Calculated properties

Compound  System  Method  Remark  Stable charge across the gap of amorphous InGaZn4O7 [e]
interstitial Zn near the interface of amorphous HfO2 on amorphous InGaZn4O7  5.9 Å into the amorphous HfO2 from interface 1, bonded to 5 O at charge +2  TASK  one site in one model; shallow levels aren't counted; includes a wider rearrangement of the stack  2